| compound | symmetry | functional | effective mass of electrons [m_e] |
|---|---|---|---|
| ordered Ba$_{0.25}$Sr$_{0.75}$HfO$_{3}$ | P4/mmm | r²SCAN | 0.49 |
| ordered Na$_{0.25}$Li$_{0.75}$HSe | C2 | r²SCAN+D3(BJ) | 0.40 |